At the HSE06+D3(BJ)//r²SCAN+rVV10 level, Zn_4 on unpassivated Si(100) p(2×2) (buckled-dimer reconstruction) (lowest total energy among the structures sampled, no cluster-surface reaction) (remark: the same calculation in r2SCAN+rVV10 missed its lab check) shows a binding energy per atom against isolated adatoms (positive if bound) of 0.22 eV, a binding energy per atom against free atoms (positive if bound) of 1.53 eV and an energy to split into adsorbed clusters of 2 and 2 atoms of 0.23 eV.

According to DFT (PBEsol), SiO<sub>2</sub>(101)-supported Co_2 (α-cristobalite phase, 2.4 –OSiMe3 and 2.4 –OH per nm² of surface) (lowest total energy among the structures sampled, no cluster-surface reaction) (remark: the same calculation in r2SCAN+rVV10 missed its lab check; may include a change of the surface itself; an atom lies within the surface; rests on an intact structure that is metastable against reacting with the surface) has a binding energy per atom against isolated adatoms (positive if bound) of 1.48 eV and an energy to detach one atom as an isolated adatom of 2.96 eV.

At the DFT (PBEsol) level, a supported cluster of 5 tungsten atoms on bare β-Si<sub>3</sub>N<sub>4</sub>(0001) (lowest total energy among the structures sampled, no cluster-surface reaction) (remark: the same calculation in r2SCAN+rVV10 missed its lab check; an atom lies within the surface; the intact adatom is only metastable; the surface is metastable, as it has a lower form; the flat form isn't level) shows a binding energy per atom against isolated adatoms (positive if bound) of -0.03 eV and an energy to detach one atom as an isolated adatom of -0.36 eV.